DFT-PBEsol gives Fe3CoPdNi (#8) a mean density of states in a window of roughly ±0.2 eV centred on EF of 0.836 states/eV per atom, a spin polarization near the Fermi level of -56.56 % and a largest on-site spin moment of 2.688 Bohr magnetons.

HSEsol gives InAl2P2As (#156) (+2.25% [1-100]/[11-20] shear strain) a calculated Eg (direct) of 1.565 eV.

r²SCAN+SOC predicts that ThCoGa4 (#63) (-4.5% axial strain in the [001] direction) has a volume per atom of 17 A^3/atom.

EAM (force field) gives Ta2WMo2 (#12) (biaxial ε∥ = +1%, (001) plane) a volume per atom of 17 A^3/atom.

DFT-PBEsol predicts that InGa2As2Sb (#156) (biaxial ε∥ = +1.5%, (0001) plane) has a volume per atom of 27 A^3/atom.

PBE+U predicts that rhodochrosite (manganese carbonate) has a largest on-site spin moment of 4.650 Bohr magnetons. Experimentally, it has an ordered moment of 5 μB (calcite, for Mn).

PW91 predicts that rhombohedral Bi (R-3m) (-1.5% uniaxial strain along [1-100]) has an elastic strain energy of 1.446 meV atom⁻¹ and a uniaxial stress (+ tensile, − compressive) of -0.732 GPa.

MACE-MPA-0 (machine-learned potential) gives Fe2CoNi2 (#166) a polycrystalline shear modulus in the Voigt-Reuss-Hill approximation of 74.90 GPa, a Hill-averaged Young's modulus of 197.4 GPa, an elastic tensor component C11 of 301.2 GPa, an elastic tensor component C12 of 124.2 GPa, an elastic tensor component C13 of 101.6 GPa and an elastic tensor component C33 of 373.1 GPa.

vdW-DF gives B2NP (P-6m2) (at 4.5 GPa) a harmonic average of the effective mass of holes over crystal directions of 0.143 m_e.

DFT-r2SCAN gives In3P2Sb (#44) (cell parameters taken from In3As2Sb) an average distance from each atom to its closest neighbor of 2.657 Å and a ⟨d⟩ from the P site to its 4 NNs of 2.641 Å.

PET-OMat-S (machine-learned potential) gives MoLi7 (#225) an E_f of 0.4 eV per atom.

DFT-r2SCAN predicts that antiperovskite Ca3PbO (+2% axial strain in the [110] direction) has an elastic strain energy of 3.042 meV atom⁻¹ and a uniaxial stress (+ tensile, − compressive) of 2.252 GPa.